Simulation summary

Formula  Space group  Case  Theory  Remark  Result  measured
OsIr3Al4  #229  -  r²SCAN  -  bulk modulus 255 GPa  -
FeVO4-I  -  -  r2SCAN+U  -  formation energy -2.07 eV per atom  formation enthalpy -277.72 kcal/mol (298 K)
NpTa3B4O16  #21  -  r²SCAN  -  volume 9.2 Å³ per atom  -
Mn3NbO8  #12  -  HSE06  -  calculated least direct gap 1.73 eV; density 5.28 g/cm³; energy above competing phases 39 meV/atom  -
La2GeI2  #166  temperature: 300  Boltzmann equation in r2SCAN+D4  -  mean lattice thermal conductivity at 300 K by the Boltzmann equation in r2SCAN 3.32 W/(m K); lattice thermal conductivity in its worst direction at 300 K by the Boltzmann equation in r2SCAN 0.63 W/(m K); ratio of the best direction's lattice thermal conductivity to the worst's at 300 K by the Boltzmann equation in r2SCAN 7.42; mean width of the phonons, as a share of their frequency, at 300 K by the Boltzmann equation in r2SCAN 1.20 %; share of the lattice thermal conductivity that is tunnelling between modes at 300 K by the Boltzmann equation in r2SCAN 2.00 %  -
RbCu2TaTe4  #28  -  r²SCAN  -  shear modulus 10 GPa; Young's modulus 25 GPa  -
Pb2ZrO4  Ccce  -  HSE06  -  calculated least direct gap 3.63 eV; density 7.64 g/cm³  -
TiTaN2  P63/mmc  (10-11) surface  r²SCAN  -  work function 3.43 eV  -
GeSiO4  #65  temperature: 300  r²SCAN  -  lattice thermal conductivity along c at 300 K by the Boltzmann equation in r2SCAN 68.05 W/(m K)  -
CuCoTe2  #164  -  r²SCAN  -  net magnetic moment 0.00 μB per atom  -
Lu4C3  #220  (3 1 0) slab  r²SCAN  may be polar  surface energy 1.74 J/m²  -
PbCdTe2  #122  -  r²SCAN  -  formation energy -0.39 eV per atom  -
ThTiO4  #88  -  HSE06  -  calculated least direct gap 5.57 eV; calculated band gap with spin-orbit coupling 5.42 eV  -
Cu2SiTe3  Pnma  temperature: 900, bands: hse06, carriers: holes, doping: 19  AMSET without the carriers' screening of phonons (r2SCAN's bands fitted to HSE06's, with spin-orbit coupling)  -  Seebeck coefficient with 10¹⁹ holes per cm³ at 900 K by AMSET 397 μV/K; peak power factor with holes at 900 K by AMSET along the best axis 26.7 μW/(cm K²); ratio of the best axis's peak power factor with holes at 900 K by AMSET to the worst axis's at that doping 2.1  -
Ba3Zn7O10  Cmc21  -  r²SCAN  -  net magnetic moment 0.00 μB per atom  -
scacchite (MnCl2)  R-3m  -  r2SCAN+U+rVV10  -  volume 22.9 Å³ per atom  -
Al2CTe  #33  -  r²SCAN  -  largest coupling of a longitudinal thickness vibration 0.0 %; largest longitudinal piezoelectric strain coefficient 0.7 pC/N; largest longitudinal piezoelectric stress coefficient 0.08 C/m²; largest transverse coefficient e31,f of a clamped film 0.13 C/m²; largest longitudinal piezoelectric voltage coefficient 5.4 mV m/N; largest harvesting figure e31,f²/ε 0.1 GPa  -
Cd3Ga2Si2As2P2S4  P2  -  r²SCAN  -  volume 22.7 Å³ per atom  -
Cs(OF2)(PF6)  #2  -  r2SCAN+rVV10  -  formation energy -2.24 eV per atom  -
Pd2Pt  #12  -  optB86b-vdW  -  net magnetic moment 0.00 μB per atom  -
Ag3Pb2Sn3P6  #217  -  HSE06  -  calculated least direct gap 1.34 eV  -
CsNa2Ge2Cl7  #42  -  r²SCAN  -  formation energy -1.56 eV per atom  -
S  #148  (11-20) slab  r2SCAN+rVV10  -  surface energy 0.18 J/m²  -
Sr6La2Al4O15  C2  -  HSE06  -  formation energy -3.09 eV per atom  -